Calculated properties

We ran r²SCAN with spin-orbit coupling on Pb4SbF11 [I4] and found that its r²SCAN band gap including spin–orbit coupling is 4.56 eV.